Computed values

Calculations on the (100) surface of V5Mo2 (C2/m) (9.0 Å film) with vdW-DF2 (remark: doubtful: it includes the strain energy of another functional's geometry) yield a specific surface energy of 2.47 J/m².

With LDA, we obtain for CsRb$_{2}$MgBr$_{5}$ (1 0 0) (Immm) (10.5 Å thin film) (remark: doubtful: it includes the strain energy of another functional's geometry) a specific surface energy of 0.21 J/m².

With HSE06, we obtain for ScZr$_{4}$N$_{5}$ (I4/m) a mean density of states in a window of roughly ±0.2 eV centred on E$_{F}$ of 0.232 states/eV per atom.

Calculations on the (11-20) surface of MgBe2Zn2S5 (R3m) (3.7 Å film) with SevenNet-l3i5 (machine-learned potential) yield a specific surface energy of 0.28 J/m².

With HSE06, we obtain for Cu$_{2}$Sb$_{3}$ (R$\bar{3}$c) (remark: doubtful: it includes the strain energy of another functional's geometry) a formation enthalpy of 0.09 eV per atom.

With r2SCAN, we obtain for a Ti substitutional on Cu in chalcopyrite CuInS$_{2}$ (I$\bar{4}$2d) (x_Ti = 25%) (remark: doubtful: the moment doesn't fit the electron count, so bands are partly filled on this k-mesh) a net μ$_{spin}$ per cell of 2.292 μB and a maximum local spin moment of 1.395 μB.

With HSE06, we obtain for a slab model of the (110) surface of Ir$_{4}$Co$_{5}$ (approx. thickness: 11 Å, orientation: {100} (parent cubic basis)) a magnetic moment of 1.29 μB/atom.

Calculations on ZrCoC (10$\bar{1}$0) (P$\bar{6}$2m) (10.3 Å thin film) with r2SCAN yield a work function φ of 3.36 eV.

Calculations on a neutral C vacancy (site 1 of 4) in Ta$_{7}$VC$_{8}$ (P$\bar{1}$) (32-atom simulation cell) with r2SCAN+SOC yield a mean density of states in a window of roughly ±0.4 eV centred on E$_{F}$ of 0.353 states/eV per atom.

Calculations on VPtGa (1 1 0) (I4mm) (3.9 Å thin film) with r2SCAN yield a work function φ of 4.65 eV.

Calculations on the (100) surface of Cd5S2Te3 (Imm2) (6.6 Å film) with LDA yield an electron affinity of 4.14 eV.

Calculations on a neutral S vacancy (site 2 of 5) in Ga$_{8}$Se$_{3}$S$_{5}$ (P3m1) (48 atoms per supercell, pure elements as reference) with r2SCAN+D3(BJ) yield an energy of formation of 3.61 eV.